First-principles data

crystal & space group & method & heat of formation [eV per atom] \\
\hline
Na3 Sm2 Tl4 & P$\bar{3}$m1 & r²SCAN & -0.27 \\
H1 Mg1 Pd1 & P2$_1$3 & r²SCAN & -0.45 \\
B1 Co1 Mg1 & Pnma & r²SCAN & -0.14 \\
Al2 B2 Na2 O7 & R3 & r²SCAN & -2.76 \\